[HSE12] Cl2MnO2Sn2, sulfur substituting for chlorine (SCl) in a sheet, 1 in 10 (remark: not the ground state): valence band maximum below the vacuum level = 6.0 eV
[HISS] AsS2, neutral sulfur vacancy (VS) (next to 2 As) in a sheet, 30-atom cell (remark: doubtful): valence band maximum below the vacuum level = 6.4 eV
[HISS] C3HfSi2 (100) [Imm2], 9.6 Å film: valence band maximum below the vacuum level = 5.0 eV
[HISS] CoFeHfSi2 (100) [I-4m2], 3.8 Å film: valence band maximum below the vacuum level = 4.6 eV
[DFT-PBEsol] K3VO4 (potassium orthovanadate) [I-42m], (100) slab, 8.3 Å film: valence band maximum below the vacuum level = 5.0 eV
[DFT-HSE06] CdO3Sr2 (10-10) [P-3m1], 12.3 Å film: valence band maximum below the vacuum level = 4.7 eV
[LAK] vacancy-ordered double perovskite rubidium hexaiodopalladate (111), 12.8 Å film: valence band maximum below the vacuum level = 5.7 eV
[DFT-r2SCAN] KP2RbZn2 (11-20) [P-3m1], 10.1 Å film: valence band maximum below the vacuum level = 3.8 eV
[HISS+SOC] KLi2Sb, (010) slab, about 14 Å thick (on the ordered crystal's own axes): valence band maximum below the vacuum level = 3.3 eV
[DFT-PBEsol] ordered MgSe0.25Te0.75 (11-20) [R3m], 11.2 Å film: valence band maximum below the vacuum level = 5.8 eV
[DFT-HSE06] Br6K2V (001) [C2/m], 11.8 Å film: valence band maximum below the vacuum level = 6.9 eV
[r2SCAN+rVV10] AsCsPb (010) [R3m], 15.3 Å film: valence band maximum below the vacuum level = 3.0 eV
[DFT-HSE06] AcOPZn (100) [P4/nmm], 10.2 Å film: valence band maximum below the vacuum level = 4.1 eV
[HSE03] Ba3Zn2P4 [C2/m], (010) surface, 4.3 Å film: valence band maximum below the vacuum level = 2.5 eV
[HSE12s] InPS2Se2 (100) [C2], 11.8 Å film: valence band maximum below the vacuum level = 6.6 eV
[HISS] BaF5IPb2 (100) [P4/nmm], 6.0 Å film: valence band maximum below the vacuum level = 7.6 eV